Simulation summary

According to r²SCAN, Ru1 Sb1 (P63/mmc) (along: 0 0 1) has a critical strain at the ideal tensile strength of 15 %.